Li5NCl2 [Immm], on the lattice of Li5NBr2; DFT-HSE06; calculated smallest valence-to-conduction band gap at the same k-point: 3.380 eV
KInO2 [P6_3/mmc]; r²SCAN+D4 (remark: doubtful); directionally averaged hole effective mass (harmonic mean): 1.735 m_0
CuAgHgI4 [I-4]; DFT-HSE06; theoretical density: 5.631 g/cm^3; ⟨dNN⟩: 2.701 angstrom; length of lattice vector a: 6.415 angstrom; c-axis length: 12.60 angstrom; mean interatomic distance between silver and its 4 nearest neighbouring atoms: 2.862 angstrom; mean interatomic distance between copper and its 4 nearest neighbouring atoms: 2.642 angstrom
Ca4SeTe3 [Cmmm], -3% uniaxial strain along [010]; DFT-r2SCAN; lowest zone-centre optic mode frequency (negative when imaginary): 61.46 cm^-1; orientationally averaged electronic relative permittivity εr,∞: 5.789; n∞ (orientational average): 2.406
RbYS2 [P6_3/mmc], (10-10) in-plane biaxial strain of +2.25%; r²SCAN50+SOC; calculated smallest valence-to-conduction band gap at the same k-point: 6.587 eV; energy difference ΔE with respect to the unstrained lattice: 8.166 meV per atom; mean in-plane stress σ∥ (positive = tensile): 2.080 GPa
ordered In0.5Ga1.5SSe2 [P1]; DFT-PBEsol; volume per atom: 24.6 Å³/atom
Mg3Cu2In [P4/mmm]; DFT-r2SCAN; enthalpy of formation: -0.08 eV per atom
CaAuSi [P-6m2]; HSEsol (remark: doubtful: it relaxed to a cell whose proportions differ from the given one's by over 8%); calculated E_gap: 0.00 eV